DFT results

* indium thallium aluminum phosphide (In₂Tl₂Al₃P₇) in R3m: SevenNet-0 (machine-learned potential) B_0 65 GPa
* ordered Hf₀.₂₅Zr₀.₂₅Ti₀.₅O₂ in Pm: DFT (LDA) (remark: doubtful: it includes the strain energy of another functional's geometry) enthalpy of formation -3.54 eV/atom
* rock-salt SiC in Fm-3m: TPSS (remark: doubtful: it includes the strain energy of another functional's geometry) enthalpy of formation 0.33 eV/atom; vs measured: SiC (phase not stated): formation enthalpy -15 kcal/mol (298 K)
* Mg₃TiRh₄ intermetallic in P4/mmm: DFT-r2SCAN cell volume per atom 14.6 Å³/atom